Simulation summary

We ran r2SCAN on the Y-Ni-Ga-Sn compound Y2NiGaSn5 [Amm2] and found that its K_0 is 72 GPa.

We ran r2SCAN+rVV10 on AgMgGaTe3 (silver magnesium gallium telluride) [Cm] and found that its K_0 is 44 GPa.

When Ba2ZnS3 (barium zinc sulfide) [Pnma] is calculated with r2SCAN+rVV10, the K_0 is 50 GPa.

We ran PBEsol on the Ba-Au-Sn compound Ba3Au2Sn3 [Cmcm] and found that its K_0 is 45 GPa.

We ran r2SCAN+rVV10 on cubic perovskite AgMgF3 and found that its K_0 is 97 GPa.

We ran r2SCAN on the Nb-Cu-Al compound Nb2CuAl3 [P4_332] and found that its K_0 is 163 GPa.

We ran r2SCAN on chalcopyrite NaPN2 and found that its K_0 is 143 GPa.

When the Sc-Mg-Sn compound ScMgSn [I4/mmm] is calculated with r2SCAN, the K_0 is 65 GPa.

When the V-Mn-Ga compound V6MnGa [Pm-3] is calculated with r2SCAN, the K_0 is 167 GPa.

We ran r2SCAN on ordered Sr0.75Ca0.25O [Pm-3m] and found that its K_0 is 98 GPa.

When SmCu3Fe4O12 [Im-3] is calculated with r2SCAN+U, the K_0 is 209 GPa.

When ScMo2O6 (scandium molybdenum oxide) [P4_2/mnm] is calculated with r2SCAN, the K_0 is 232 GPa.

We ran r2SCAN on Ba3(PO4)2 (barium phosphate) [R-3m] and found that its K_0 is 80 GPa.

We ran r2SCAN+U on CuCdVO4 (copper cadmium vanadium oxide) [Cmcm] and found that its K_0 is 118 GPa.

We ran r2SCAN on the Sm-Ag-Zn compound Sm4Ag3Zn [P4/mmm] and found that its K_0 is 65 GPa.

When Ti3ZnO (titanium zinc oxide) [Cmcm] is calculated with r2SCAN, the K_0 is 159 GPa.